Crystal, System, Theory, Remark, Minimum Mg–Cu separation [Å], Minimum Mg–Al separation [Å], Additional expansion perpendicular to the boundary plane vs. the clean boundary [Å]
Mg substituting for Al at the (112)[1-10] symmetric tilt grain boundary in θ-CuAl₂, 1.21 solute atoms per nm², r²SCAN, may include another fault beside the boundary; a lower structure may exist, 2.64, 2.77, 0.01